Calculated properties

- clean (110) surface of molybdenum, reaction Ru(tmm)(CO)3 → Ru(tmm)(CO)2* + CO* (Ru(tmm)(CO)3 = tricarbonyl(trimethylenemethane)ruthenium) at a full inhibitor layer of aniline (bound by aniline → C6H6N* + ½ H2; 2.6 per nm²), less one molecule per cell,, A = 1.54 nm², P = 10 Pa: transition-state theory on r2SCAN+rVV10 (remark: not checked against measurements; from a constrained structure, not a true saddle; the product can fall back, so it assumes a further step that takes 1 s; with estimated vibrations) log₁₀ of the net reaction rate per surface site (s⁻¹) at 150 °C, side reactions ignored -13.3, log₁₀ of the net reaction rate per surface site (s⁻¹) at 250 °C, side reactions ignored -10.7, log₁₀ of the net reaction rate per surface site (s⁻¹) at 350 °C, side reactions ignored -8.9
- silicon (100)-(2×1) surface in which every dimer carries one NH2 group and one hydrogen atom (NH2 always on the same side of the row), reaction N-H* + SiMe3(NMe2) → N-SiMe3* + HNMe2 (SiMe3(NMe2) = (dimethylamino)trimethylsilane), A = 1.18 nm², P = 10 Pa: transition-state theory on HSE06-D3(BJ)//r2SCAN+rVV10 (remark: r2SCAN+rVV10 missed its lab check on sticking probabilities) log₁₀ of the net reaction rate per surface site (s⁻¹) at 150 °C, side reactions ignored -11.7, log₁₀ of the net reaction rate per surface site (s⁻¹) at 250 °C, side reactions ignored -9.9, log₁₀ of the net reaction rate per surface site (s⁻¹) at 350 °C, side reactions ignored -8.7, log₁₀ of the net reaction rate per surface site (s⁻¹) at 450 °C, side reactions ignored -7.9
- amorphous Si3N4 with 4.3 NH2 and 4.3 NH per nm², reaction [C2H3O2]* + MoOF4 → F* + [C2H3O2]MoOF3 at a full inhibitor layer of acetic acid (bound by AcOH + NH2* → C2H3O2* + NH3; 4.3 per nm²), less one molecule per cell,, 1.16 nm² cell, gas at 10 Pa: transition-state theory on rev-vdW-DF2//r2SCAN+rVV10 (remark: not checked against measurements; from a constrained structure, not a true saddle; its edge-sharing tetrahedra may be unusually reactive; one patch of a glass that a learned potential made; the slab has a lower form; with estimated vibrations) log₁₀ of the net reaction rate per surface site (s⁻¹) at 250 °C, side reactions ignored -6.9, log₁₀ of the net reaction rate per surface site (s⁻¹) at 400 °C, side reactions ignored -5.3, log₁₀ of the net reaction rate per surface site (s⁻¹) at 550 °C, side reactions ignored -4.3
- amorphous HfO2 with 6.7 OH/nm², reaction Hf(NMe2)4 → HfC8H24N4(H)* (in which the surface's O-H bond parts, with what it took from the surface in brackets; Hf(NMe2)4 = tetrakis(dimethylamido)hafnium) at a full inhibitor layer of methoxytrimethylsilane (bound by SiMe3(OMe) + H* → SiC3H9* + CH4O; 2.5 per nm²), less one molecule per cell,, A = 1.19 nm², P = 10 Pa: transition-state theory on rev-vdW-DF2//r2SCAN+rVV10 (remark: not checked against measurements; from a constrained structure, not a true saddle; one patch of a glass that a learned potential made; the product can fall back, so it assumes a further step that takes 1 s; with estimated vibrations) log₁₀ of the net reaction rate per surface site (s⁻¹) at 150 °C, side reactions ignored -9.9, log₁₀ of the net reaction rate per surface site (s⁻¹) at 250 °C, side reactions ignored -12.0, log₁₀ of the net reaction rate per surface site (s⁻¹) at 350 °C, side reactions ignored -13.4
- amorphous SiO2 with 4.1 OH/nm², reaction C6H15OSi* + H* → C6H16OSi at a full inhibitor layer of butyl(dimethylamino)dimethylsilane (bound by SiMe2(nBu)(NMe2) + H* → SiC6H15* + C2H7N; 2.1 per nm²), 1.45 nm² surface unit cell: transition-state theory on r2SCAN+rVV10 (remark: this method missed its lab check on layers' densities and losses; a higher saddle may lie on the way; an unconfirmed saddle; one patch of a glass that a learned potential made; the saddle covers only part of the step; the slab has a lower form; with estimated vibrations) log₁₀ of the net reaction rate per surface site (s⁻¹) at 150 °C, side reactions ignored -14.3, log₁₀ of the net reaction rate per surface site (s⁻¹) at 250 °C, side reactions ignored -7.8, log₁₀ of the net reaction rate per surface site (s⁻¹) at 350 °C, side reactions ignored -3.7, log₁₀ of the net reaction rate per surface site (s⁻¹) at 450 °C, side reactions ignored -1.1
- amorphous Ta2O5 with 4.7 OH/nm², reaction O-H* + Ru(tmm)(CO)3 → O-Ru(CO)3(tmm·H)* (Ru(tmm)(CO)3 = tricarbonyl(trimethylenemethane)ruthenium) at a full inhibitor layer of acetylacetone (enol) (bound by Hacac + OH* → C5H7O2* + H2O; 3.1 per nm²), A = 1.27 nm², P = 10 Pa: transition-state theory on ωB97M-V//r2SCAN+rVV10 (remark: not checked against measurements; one patch of a glass that a learned potential made; the product can fall back, so it assumes a further step that takes 1 s; the slab has a lower form; with estimated vibrations) log₁₀ of the net reaction rate per surface site (s⁻¹) at 150 °C, side reactions ignored -14.8, log₁₀ of the net reaction rate per surface site (s⁻¹) at 250 °C, side reactions ignored -14.5, log₁₀ of the net reaction rate per surface site (s⁻¹) at 350 °C, side reactions ignored -14.4
- amorphous Al2O3 with 7.2 OH/nm², reaction Ru(tmm)(CO)3 → Ru(tmm)(CO)2* + CO (Ru(tmm)(CO)3 = tricarbonyl(trimethylenemethane)ruthenium) at a full inhibitor layer of ethanol (bound by EtOH + OH* → C2H5O* + H2O; 5.4 per nm²), A = 1.11 nm², P = 10 Pa: transition-state theory on rev-vdW-DF2//r2SCAN+rVV10 (remark: not checked against measurements; from a constrained structure, not a true saddle; one patch of a glass that a learned potential made; the final products' energy is unknown; the slab has a lower form; with estimated vibrations) log₁₀ of the net reaction rate per surface site (s⁻¹) at 150 °C, side reactions ignored -56.2, log₁₀ of the net reaction rate per surface site (s⁻¹) at 250 °C, side reactions ignored -45.5, log₁₀ of the net reaction rate per surface site (s⁻¹) at 350 °C, side reactions ignored -38.3
- clean (0001) surface of ruthenium, reaction Hf(NMe2)4 → C8H23HfN4* + H* (by C-H scission; Hf(NMe2)4 = tetrakis(dimethylamido)hafnium) at a full inhibitor layer of methanesulfonic acid (bound by MeSO3H → CH3SO3* + ½ H2; 5.7 per nm²), A = 1.57 nm², P = 10 Pa: transition-state theory on r2SCAN+rVV10 (remark: not checked against measurements; a product has no bond to the surface, and might desorb; an inhibitor lifts off the surface, over an unknown barrier; assumes that the H is carried off; includes a rearrangement of the surface; the inhibitors move aside, over an unknown barrier; with estimated vibrations) log₁₀ of the net reaction rate per surface site (s⁻¹) at 150 °C, side reactions ignored -7.7, log₁₀ of the net reaction rate per surface site (s⁻¹) at 250 °C, side reactions ignored -7.5, log₁₀ of the net reaction rate per surface site (s⁻¹) at 350 °C, side reactions ignored -7.4
- H/O/TiN(111) with a full O layer on the next-layer N sites and an H:O ratio of 1:3, H sitting on O, reaction O-H* + HfI4 → O-HfI3* + HI, A = 0.93 nm², P = 10 Pa: transition-state theory on rev-vdW-DF2//r2SCAN+rVV10 (remark: this method missed its lab check on sticking probabilities) log₁₀ of the net reaction rate per surface site (s⁻¹) at 150 °C, side reactions ignored 4.0, log₁₀ of the net reaction rate per surface site (s⁻¹) at 250 °C, side reactions ignored 3.6, log₁₀ of the net reaction rate per surface site (s⁻¹) at 350 °C, side reactions ignored 2.9, log₁₀ of the net reaction rate per surface site (s⁻¹) at 450 °C, side reactions ignored 2.3
- clean (110) surface of tungsten, reaction Ru(tmm)(CO)3 → Ru(tmm)(CO)2* + CO* (Ru(tmm)(CO)3 = tricarbonyl(trimethylenemethane)ruthenium) at a full inhibitor layer of acetic acid (bound by AcOH → C2H3O2* + ½ H2; 7.4 per nm²), less one molecule per cell,, A = 1.48 nm², P = 10 Pa: transition-state theory on rev-vdW-DF2//r2SCAN+rVV10 (remark: not checked against measurements; a lower path may exist; an unconfirmed saddle; the inhibitors move aside, over an unknown barrier; with estimated vibrations) log₁₀ of the net reaction rate per surface site (s⁻¹) at 150 °C, side reactions ignored -27.3, log₁₀ of the net reaction rate per surface site (s⁻¹) at 250 °C, side reactions ignored -22.7, log₁₀ of the net reaction rate per surface site (s⁻¹) at 350 °C, side reactions ignored -19.5
- clean (111) surface of copper, reaction Hf(NMe2)4 → Hf(NMe2)3* + NMe2* (Hf(NMe2)4 = tetrakis(dimethylamido)hafnium) at a full inhibitor layer of diethyl sulfide (bound by Et2S → C4H9S* + ½ H2; 2.7 per nm²), less one molecule per cell,, A = 1.48 nm², P = 10 Pa: transition-state theory on r2SCAN+rVV10 (remark: not checked against measurements; an unconfirmed saddle; the inhibitors move aside, over an unknown barrier; the product can fall back, so it assumes a further step that takes 1 s; with estimated vibrations) log₁₀ of the net reaction rate per surface site (s⁻¹) at 150 °C, side reactions ignored -14.8, log₁₀ of the net reaction rate per surface site (s⁻¹) at 250 °C, side reactions ignored -15.5, log₁₀ of the net reaction rate per surface site (s⁻¹) at 350 °C, side reactions ignored -16.0
- hydroxylated monoclinic ZrO2(-111) with 4.5 bridging OH nm⁻², reaction C6H11O* + H2 → C6H12O + H* at a full inhibitor layer of 3-hexyne (bound by hexyne + H* → C6H11*; 3.0 per nm²), A = 1.33 nm², P = 10 Pa: transition-state theory on ωB97M-V//r2SCAN+rVV10 (remark: r2SCAN+rVV10 missed its lab check on layers' densities and losses; a higher saddle may lie on the way) log₁₀ of the net reaction rate per surface site (s⁻¹) at 150 °C, side reactions ignored -18.7, log₁₀ of the net reaction rate per surface site (s⁻¹) at 250 °C, side reactions ignored -13.5, log₁₀ of the net reaction rate per surface site (s⁻¹) at 350 °C, side reactions ignored -10.1, log₁₀ of the net reaction rate per surface site (s⁻¹) at 450 °C, side reactions ignored -8.1
- amorphous WO3 with 4.1 OH per nm² (a model of tungsten's native oxide), carrying the product of O-H* + MoO2Cl2 → O-MoO2Cl* + HCl, reaction MoO2Cl* + H2 → (MoO2Cl·H2)* (with its H-H bond parted), A = 1.46 nm², P = 10 Pa: transition-state theory on HSE06-D3(BJ)//r2SCAN+rVV10 (remark: not checked against measurements; a spin crossing wasn't calculated; one patch of a glass that a learned potential made; the path was followed in a higher electronic state; the precursor's own reaction is doubtful; the product can fall back, so it assumes a further step that takes 1 s; with estimated vibrations) log₁₀ of the net reaction rate per surface site (s⁻¹) at 150 °C, side reactions ignored -17.7, log₁₀ of the net reaction rate per surface site (s⁻¹) at 250 °C, side reactions ignored -13.8, log₁₀ of the net reaction rate per surface site (s⁻¹) at 350 °C, side reactions ignored -11.2, log₁₀ of the net reaction rate per surface site (s⁻¹) at 450 °C, side reactions ignored -9.3
- amorphous Si2N2O surface terminated with 1.7 NH2, 3.4 OH and 3.4 NH groups per nm², reaction O-H* + GeH4 → O-GeH3* + H2, A = 1.18 nm², P = 10 Pa: transition-state theory on r2SCAN+rVV10 (remark: this method missed its lab check on sticking probabilities; its edge-sharing tetrahedra may be unusually reactive; one patch of a glass that a learned potential made; the slab has a lower form) log₁₀ of the net reaction rate per surface site (s⁻¹) at 150 °C, side reactions ignored -15.0, log₁₀ of the net reaction rate per surface site (s⁻¹) at 250 °C, side reactions ignored -11.9, log₁₀ of the net reaction rate per surface site (s⁻¹) at 350 °C, side reactions ignored -9.8, log₁₀ of the net reaction rate per surface site (s⁻¹) at 450 °C, side reactions ignored -8.3
- Cu2O(100) with a bridging OH density of 5.6 nm⁻², as a model of the native oxide on Cu, reaction CoCp(CO)2 → C7H4CoO2* + H* (by C-H scission; CoCp(CO)2 = dicarbonyl(cyclopentadienyl)cobalt), A = 1.43 nm², P = 10 Pa: transition-state theory on optB88-vdW//r2SCAN+rVV10 (remark: r2SCAN+rVV10 missed its lab check on sticking probabilities; a by-product's leaving isn't counted; the product can fall back, so it assumes a further step that takes 1 s; with estimated vibrations) log₁₀ of the net reaction rate per surface site (s⁻¹) at 150 °C, side reactions ignored -6.7, log₁₀ of the net reaction rate per surface site (s⁻¹) at 250 °C, side reactions ignored -5.8, log₁₀ of the net reaction rate per surface site (s⁻¹) at 350 °C, side reactions ignored -6.8, log₁₀ of the net reaction rate per surface site (s⁻¹) at 450 °C, side reactions ignored -7.7
- amorphous TiO2 with 4.1 OH/nm², reaction Hf(MeCp)2Me2 → Hf(MeCp)2Me* + Me* (Hf(MeCp)2Me2 = dimethylbis(methylcyclopentadienyl)hafnium), A = 1.46 nm², P = 10 Pa: transition-state theory on rev-vdW-DF2//r2SCAN+rVV10 (remark: this method missed its lab check on sticking probabilities; a lower path may exist; one patch of a glass that a learned potential made; the path runs on past a lower product; the product can fall back, so it assumes a further step that takes 1 s; the saddle may be that of another motion; with estimated vibrations) log₁₀ of the net reaction rate per surface site (s⁻¹) at 150 °C, side reactions ignored -6.2, log₁₀ of the net reaction rate per surface site (s⁻¹) at 250 °C, side reactions ignored -8.0, log₁₀ of the net reaction rate per surface site (s⁻¹) at 350 °C, side reactions ignored -9.2, log₁₀ of the net reaction rate per surface site (s⁻¹) at 450 °C, side reactions ignored -10.1